{"compound": "clean Si(001)-(2×1) surface", "system": "band of the Si-H stretch of SiH bonded to C and two Si (one mode per cell) at the reacting site after the step SiH2Cl2(g) → SiHCl2* + H* (at the two atoms of one dimer (bare Si and bare C)), lateral cell size 2.4 nm²", "method": "r2SCAN+rVV10", "remark": "not checked against measurements; this method's intensities are noisy on Si and Ge, and weak ones by twofold or more; the product may have lower forms", "absolute IR intensity A per cell (E-field perpendicular to the surface) [km/mol]": 11}
{"compound": "H⁻ formation from gas-phase CoH2F⁻ by neutral loss of CoHF", "method": "ωB97M-V//ωB97X-D3(BJ)", "remark": "not checked against measurements; a structure keeps a stray imaginary mode", "energy of dissociation at 0 K [eV]": 3.07}
{"compound": "N solute atom at a CSL interface of Mo(110) and Ru(0001)", "system": "interfacial solute density of one atom per 1.05 nm², 15:16 surface cells in coincidence at 24.7°, ruthenium layer strained by 3% and 0.9%", "method": "DFT-PBEsol", "remark": "the same calculation in r2SCAN missed its lab check; an idealized interface, with no sites tried inside the Ru", "Rice-Wang strengthening energy per solute atom (positive = strengthening, negative = embrittling), solute remaining on the Ru surface [eV]": -1.13}
{"compound": "gas-phase dissociative ionization e⁻ + tBuSH → tBu + SH⁺ + 2 e⁻", "system": "parent molecule: tert-butanethiol", "method": "B2GP-PLYP-D3(BJ)//ωB97X-D3(BJ)", "remark": "not checked against measurements", "thermochemical threshold Eth(0 K) [eV]": 13.25}